Computed values

Task: estimate the EAM (force field) result for Ti10PdPt (space group C2/m, no. 12) (remark: doubtful: the cell and its end members may not have kept one structure).
Answer: energy of mixing from Ti5Pd and Ti5Pt in the Cmmm structure 2.226 meV/atom